Computed values

I41md NbAs(101) on Pnma SrCaSn(101); r²SCAN+rVV10 with HSE06 band edges (remark: this method failed a lab check: a barrier's change between two metals on one substrate); electron barrier 0.108 eV; hole barrier 0.511 eV
cubic Pd (111)/cubic HfO2 (111) Schottky contact; r²SCAN+rVV10 with HSE06 band edges (remark: this method failed a lab check: a barrier's change between two metals on one substrate); electron barrier 2.76 eV; hole barrier 2.68 eV
cubic ScSb (100)/orthorhombic AlTaO4 (010) Schottky contact; r²SCAN+rVV10 with HSE06 band edges (remark: this method failed a lab check: a barrier's change between two metals on one substrate); electron barrier 0.575 eV; hole barrier 4.41 eV
P4/nmm ZrSiS(001) on F-43m GaP(100); r²SCAN+rVV10 with HSE06 band edges (remark: this method failed a lab check: a barrier's change between two metals on one substrate); electron barrier 2.07 eV; hole barrier 0.141 eV
cubic Al (110)/cubic K2PdCl6 (110) Schottky contact; r²SCAN+rVV10 with HSE06 band edges (remark: this method failed a lab check: a barrier's change between two metals on one substrate); electron barrier 0.194 eV; hole barrier 1.94 eV
monolayer arsenene on a TiN (100) electrode; r²SCAN+rVV10 with HSE06 band edges (remark: this method failed a lab check: a barrier's change between two contacts, against spectra); electron barrier 0.196 eV; hole barrier 1.91 eV
P6/mmm TaB2(0001) on Pmc21 ScAlN2(010) [wurtzite (10-10)]; r²SCAN+rVV10 with HSE06 band edges (remark: this method failed a lab check: a barrier's change between two metals on one substrate); electron barrier 1.53 eV; hole barrier 2.67 eV
monolayer WSe2 on a Sn (101) electrode; r²SCAN+rVV10 with HSE06 band edges (remark: this method failed a lab check: a barrier's change between two contacts, against spectra); electron barrier 0.940 eV; hole barrier 0.809 eV
Tb contact on InAlAs2 (001); r²SCAN with HSE06 band edges (remark: this method failed a lab check: a barrier's change between two contacts on one III–V crystal; this method failed a lab check: a barrier's change between two nitrides or other such compounds on Si or Ge; 4f levels left out); electron barrier 0.0526 eV; hole barrier 1.31 eV
monolayer HfSe2 on Re(10-10); r²SCAN+rVV10 with HSE06 band edges (remark: this method failed a lab check: a barrier's change between two contacts, against spectra); electron barrier 0.371 eV; hole barrier 0.765 eV
P63/mmc Mg(10-11) on Fm-3m CaO(100); r²SCAN+rVV10 with HSE06 band edges (remark: this method failed a lab check: a barrier's change between two metals on one substrate); electron barrier 1.17 eV; hole barrier 4.14 eV
orthorhombic Ni2Si (001)/tetragonal SrTiN2 (001) Schottky contact; r²SCAN+rVV10 with HSE06 band edges (remark: this method failed a lab check: a barrier's change between two metals on one substrate); electron barrier 0.164 eV; hole barrier 1.75 eV